DFT results

## Ba2SrNpO6 (P21/c)
DFT-r2SCAN results
electron effective mass: 39.00 m_e

## PbEr2Se4 (Pnma)
r²SCAN+rVV10 results
electron effective mass: 1.30 m_e

## Rb3Dy3HfS8 (R-3m)
r²SCAN+rVV10 results
electron effective mass: 0.62 m_e

## Li2Ti2CoIrGe2 (P-4m2)
DFT-r2SCAN results
electron effective mass: 4.00 m_e

## MgMnI4 (R-3m)
r²SCAN+U+rVV10 results
electron effective mass: 1.20 m_e

## TaNSe (R-3m)
r²SCAN+rVV10 results
electron effective mass: 1.40 m_e

## C10H13NO (P1)
r²SCAN+rVV10 results
electron effective mass: 2.00 m_e

## Cs5CuBi2 (R-3m)
r²SCAN+rVV10 results
electron effective mass: 0.21 m_e

## Na2Sr3US6 (C2/m)
r²SCAN+rVV10 results
electron effective mass: 9.90 m_e

## C6H7BrO4 (P-1)
r²SCAN+rVV10 results
electron effective mass: 6.30 m_e

## LiBiMnCl6 (P-31c)
r²SCAN+U+rVV10 results
electron effective mass: 1.40 m_e

## Na2AgRhBr6 (R3)
r²SCAN+rVV10 results
electron effective mass: 1.30 m_e

## Rb2Pt(IO3)6 (R-3)
DFT-r2SCAN results
electron effective mass: 17.00 m_e

## NaLiCaCl4 (Imma)
r²SCAN+rVV10 results
electron effective mass: 1.40 m_e

## YNbON2 (Pmc2_1)
DFT-r2SCAN results
electron effective mass: 0.95 m_e

## Ac2MgVO6 (R-3)
r²SCAN+U results
electron effective mass: 8.10 m_e

## V2WSe4S2 (P3m1)
r²SCAN+rVV10 results
electron effective mass: 0.97 m_e

## WMoSe2S2 (P-3m1)
r²SCAN+rVV10 results
electron effective mass: 0.44 m_e

## Rb2Mg(H2P2O7)2·2H2O (P-1)
DFT-r2SCAN results
electron effective mass: 0.52 m_e

## Ca2GeS4 (Ama2)
DFT-r2SCAN results
electron effective mass: 0.62 m_e

## KTlCl4 (I4_1/a)
r²SCAN+rVV10 results
electron effective mass: 0.74 m_e

## BaFe2(PO4)2 (P3_121)
r²SCAN+U results
electron effective mass: 1.00 m_e

## delafossite AgRhO2
DFT-r2SCAN results
electron effective mass: 0.49 m_e

## LaCeCu2O2Te2 (P4mm)
DFT-r2SCAN results
electron effective mass: 12.00 m_e

## RbNaHfBr6 (P-31c)
r²SCAN+rVV10 results
electron effective mass: 7.80 m_e

## MgRuTaO6 (P42nm)
DFT-r2SCAN results
electron effective mass: 3.30 m_e

## 2H-AgAlO2
DFT-r2SCAN results
electron effective mass: 0.54 m_e

## Ho3Ga5O12 garnet
DFT-r2SCAN results
electron effective mass: 0.34 m_e

## In2SnTe (I-42d)
r²SCAN+rVV10 results
electron effective mass: 0.02 m_e

## Ag3IO6 (C2/m)
DFT-r2SCAN results
electron effective mass: 1.60 m_e

## LiBr3 (R-3m)
r²SCAN+rVV10 results
electron effective mass: 0.36 m_e

## Ba2Ti3S8 (C2/m)
r²SCAN+rVV10 results
electron effective mass: 1.70 m_e